DFT results

gas-phase dissociative ionization e⁻ + GeCl2(OMe) → GeCl2 + OCH3⁺ (rearranged) + 2 e⁻
functional: CCSD(T)//ωB97X-D3(BJ)
remark: not checked against measurements
thermochemical threshold energy at 0 K: 8.90 eV

gas-phase dissociative ionization e⁻ + As(SiMe3)Cl2 → AsCl2 + SiMe3⁺ + 2 e⁻
functional: B2GP-PLYP-D3(BJ)//ωB97X-D3(BJ)
remark: not checked against measurements
thermochemical threshold energy at 0 K: 8.94 eV

the gas-phase dissociative electron attachment e⁻ + IrCp(PMe3) → Ir(PMe3)⁻ + Cp
functional: B2GP-PLYP-D3(BJ)//ωB97X-D3(BJ)
remark: not checked against measurements; a ground state's spin is unsure
thermochemical threshold energy at 0 K: 2.82 eV

gas-phase dissociative electron attachment e⁻ + Ti(MeCp)I3 → TiI3⁻ + MeCp
functional: r2SCAN-D4//ωB97X-D3(BJ)
remark: not checked against measurements
thermochemical threshold energy at 0 K: 0.95 eV

electron-induced dipolar dissociation of gaseous ZrCl(NH$_2$)$_3$ into ZrCl(NH$_2$)$_2$⁺ and NH$_2$⁻
functional: ωB97M-V//ωB97X-D3(BJ)
remark: not checked against measurements
thermochemical threshold energy at 0 K: 10.02 eV

the gas-phase dissociative electron attachment e⁻ + La(SiH3)Cl2 → LaCl2 + SiH3⁻
functional: r2SCAN-D4//ωB97X-D3(BJ)
remark: not checked against measurements
thermochemical threshold energy at 0 K: 0.92 eV

gas-phase dissociative ionization e⁻ + PH2Et → PH2 + C2H5⁺ + 2 e⁻
functional: PBE0-D3(BJ)//ωB97X-D3(BJ)
remark: not checked against measurements
thermochemical threshold energy at 0 K: 11.01 eV

gas-phase dissociative electron attachment e⁻ + B(NHMe)3 → B(NHMe)2⁻ + NHMe
functional: B2GP-PLYP-D3(BJ)//ωB97X-D3(BJ)
remark: not checked against measurements
thermochemical threshold energy at 0 K: 4.94 eV

electron-impact ion-pair formation from gas-phase GeCl$_2$(PH$_3$) giving GeCl(PH$_3$)⁺ and Cl⁻
functional: ωB97M-V//ωB97X-D3(BJ)
remark: not checked against measurements
thermochemical threshold energy at 0 K: 6.91 eV

the gas-phase dissociative electron attachment e⁻ + InCl2Br → InClBr + Cl⁻
functional: r2SCAN-D4//ωB97X-D3(BJ)
remark: not checked against measurements
thermochemical threshold energy at 0 K: 0.01 eV

ionizing electron–Sn(OH)$_3$ collision in the gas phase that yields the Sn(OH)$_2$ cation, a neutral OH fragment and 2 free electrons
functional: ωB97M-V//ωB97X-D3(BJ)
remark: not checked against measurements
thermochemical threshold energy at 0 K: 11.24 eV

the gas-phase dissociative electron attachment e⁻ + GaH2F → GaHF⁻ + H
functional: PBE0-D3(BJ)//ωB97X-D3(BJ)
remark: not checked against measurements
thermochemical threshold energy at 0 K: 1.55 eV

electron-impact ion-pair formation from gas-phase CHF$_2$CHF$_2$ giving CHF$_2$CF$_2$⁺ and H⁻, parent molecule: 1,1,2,2-tetrafluoroethane
functional: PBE0-D3(BJ)//ωB97X-D3(BJ)
remark: not checked against measurements
thermochemical threshold energy at 0 K: 12.55 eV

gas-phase dissociative ionization e⁻ + SiMe2(OH) → SiMe(OH) + CH3⁺ + 2 e⁻
functional: ωB97M-V//ωB97X-D3(BJ)
remark: not checked against measurements
thermochemical threshold energy at 0 K: 11.84 eV

gas-phase dissociative electron attachment e⁻ + ZnCpEt → ZnCp + C2H5⁻
functional: PBE0-D3(BJ)//ωB97X-D3(BJ)
remark: not checked against measurements
thermochemical threshold energy at 0 K: 3.08 eV

the gas-phase dissociative electron attachment e⁻ + ZrCl3(OMe) → ZrCl3 + OCH3⁻
functional: r2SCAN-D4//ωB97X-D3(BJ)
remark: not checked against measurements
thermochemical threshold energy at 0 K: 3.44 eV

gas-phase dissociative electron attachment e⁻ + MoMe → Mo + CH3⁻
functional: B2GP-PLYP-D3(BJ)//ωB97X-D3(BJ)
remark: not checked against measurements
thermochemical threshold energy at 0 K: 2.15 eV

the gas-phase dissociative electron attachment e⁻ + MoOBr4 → MoOBr3 + Br⁻
functional: CCSD(T)//ωB97X-D3(BJ)
remark: not checked against measurements; some of this molecule's thresholds have a large triples correction
thermochemical threshold energy at 0 K: -1.94 eV

gas-phase dissociative electron attachment e⁻ + Al(SiMe3)Cl → Al(SiMe3)⁻ + Cl
functional: CCSD(T)//ωB97X-D3(BJ)
remark: not checked against measurements
thermochemical threshold energy at 0 K: 3.32 eV

dissociative electron attachment to gas-phase Ni(CO)$_2$(PF$_3$) forming PF$_3$⁻ and Ni(CO)$_2$
functional: r2SCAN-D4//ωB97X-D3(BJ)
remark: not checked against measurements
thermochemical threshold energy at 0 K: 1.66 eV

the gas-phase ion-pair formation e⁻ + SiF2Br → SiF2⁺ + Br⁻ + e⁻
functional: CCSD(T)//ωB97X-D3(BJ)
remark: not checked against measurements
thermochemical threshold energy at 0 K: 9.36 eV

dissociative electron capture by TaS to give Ta + S⁻ in the gas phase
functional: CCSD(T)//ωB97X-D3(BJ)
remark: not checked against measurements; some of this molecule's thresholds have a large triples correction; includes a large, rough spin-orbit shift; a ground state's spin is unsure; an atom's spin-orbit lowering may be too small
thermochemical threshold energy at 0 K: 3.45 eV

gas-phase dissociative ionization e⁻ + SnMe3(CH2Ph) → SnMe3⁺ + CH2Ph + 2 e⁻
functional: ωB97M-V//ωB97X-D3(BJ)
remark: not checked against measurements
thermochemical threshold energy at 0 K: 8.85 eV

electron-impact ion-pair formation from gas-phase CoI(CO)$_3$ giving Co(CO)$_3$⁺ and I⁻
functional: ωB97M-V//ωB97X-D3(BJ)
remark: not checked against measurements; a ground state's spin is unsure
thermochemical threshold energy at 0 K: 6.39 eV